DFT results

With r²SCAN with semicore states, we obtain for a Zn atom (bonded to 4 O at 1.95 to 2.07 Å) (the lower in coupling of 2 such) in a-In-Zn-O (cation ratio In:Zn = 1:1) (defect-free, quenched sample 5) (remark: such values missed their lab check; a learned potential made the glass) a ⁶⁷Zn quadrupolar coupling constant C_Q of -23.8 MHz. Calculations on a Zn atom (bonded to 4 O; 3.21 Å from the defect) at an O vacancy holding one H (charge -1; as H on metal; the missing O was bonded to 1 Ga and 3 Zn; nearest metals Zn at 1.8 Å, Zn at 1.9 Å, Zn at 1.9 Å, Ga at 2.3 Å and Zn at 3.2 Å) in a-Ga-Zn-O (cation ratio Ga:Zn = 1:2) with DFT-r2SCAN (remark: such values missed their lab check; a learned potential made the glass; metals trap two of the electrons, and in HSE06 such forms are almost never as stable as charge +1) yield a ⁶⁷Zn quadrupolar coupling constant C_Q of -30.2 MHz and an asymmetry parameter of the nuclear quadrupole interaction of 0.80. Calculations on a Zn atom (bonded to 4 O; 3.14 Å from the defect) at an O vacancy (charge 0; the missing O was bonded to 2 In and 1 Ga; nearest metals Ga at 1.4 Å, In at 2.0 Å, In at 2.0 Å, Ga at 3.1 Å and Zn at 3.1 Å) in amorphous InGaZnO4 with a low mass density of 4.75 g cm⁻³ with HSE06 on r²SCAN geometries (remark: such values missed their lab check; a learned potential made the glass) yield a ⁶⁷Zn quadrupolar coupling constant C_Q of 26.7 MHz. Calculations on a Zn atom (with a share of the trapped electrons; neighbours O at 2.05, 2.05 and 2.09 Å; nearest metal Ga at 2.54 Å; 2.11 Å from the defect) at an O vacancy holding one H (charge -1; as H on metal; the missing O was bonded to 2 Ga and 2 Zn; nearest metals Ga at 1.8 Å, Zn at 2.1 Å, Zn at 2.1 Å, Ga at 2.4 Å and Ga at 3.3 Å) in amorphous Ga-Zn oxide (Ga:Zn = 2:1) with LAK on r²SCAN geometries (remark: such values missed their lab check; a learned potential made the glass; metals trap two of the electrons; includes a lasting rearrangement of the glass) yield a ⁶⁷Zn quadrupolar coupling constant C_Q of -13.5 MHz and an asymmetry parameter of the nuclear quadrupole interaction of 0.48.